First-principles data

formula & space group & case & theory & result \\
\hline
MoSe2 & - & two-dimensional (2D) nanosheet, biaxial in-plane strain ε = +1% & PBEsol & calculated direct band gap 1.477 eV \\
Fe15Co & Pm-3m & +2% uniaxial strain along [001], other dimensions held & PBEsol & mean nearest-neighbour (NN) spacing 2.436 Å; minimum distance from Fe to its nearest neighbors 2.434 Å; longest Fe–neighbour distance in the first coordination sphere 2.443 Å \\